formula, symmetry, system, theory, remark, ΔE_f [eV atom⁻¹]
orthorhombic intermetallic Ag₃Au₃Sn₂, "Pmm2, No. 25", 1 + 1 superlattice, LAK, doubtful: it includes the strain energy of another functional's geometry, 0.09